DFT results

crystal & case & functional & remark & partial charge of the attacked gallium from Bader analysis [e] & Bader effective charge of the departing O atom [e] & Bader charge of the oxygen from the molecule [e] & Bader charge q(H) of the transferred atom [e] \\
\hline
a-InGaZnO$_4$ & reaction Ga-O + H2O → Ga-OH + H-O of one molecule with one Ga-O bond, product, typical Ga–O bond of 1.84 Å, attacked Ga: 4 O, leaving O: 2 Ga, 1 Zn at 115°, 122° to the bond & r2SCAN+rVV10 & a learned potential made the glass; other bonds change too; the attacked bond doesn't fully break & 1.95 & -1.31 & -1.31 & 0.65 \\